Computed values

As dangling bond (backed by one Al, one Ga and one In) with added SH near the interface of Al2O3 on As-terminated In0.5Ga0.5As(001), 1.1 Å into the In₀.₅Ga₀.₅As from its upper (001) interface with Al₂O₃, arsenic-terminated (interface 1); HISS (remark: one site in one model; the site was built around H, so may be tight; a lower structure may be missing; the passivant doesn't stay bonded at the defect; the defect moves or rebonds away from this site; not checked against measurements); SH binding energy (positive = bound) vs. the free radical, charge state 0 before and after: 2.33 eV; ΔEb (positive if bound) relative to a free SH radical for EF = E_VBM(In₀.₅Ga₀.₅As): 1.66 eV; binding energy relative to an isolated SH radical (positive if bound), EF at the middle of the In₀.₅Ga₀.₅As gap: 2.08 eV; Eb (positive = bound) vs. free SH radical, EF = E_CBM of In₀.₅Ga₀.₅As: 2.27 eV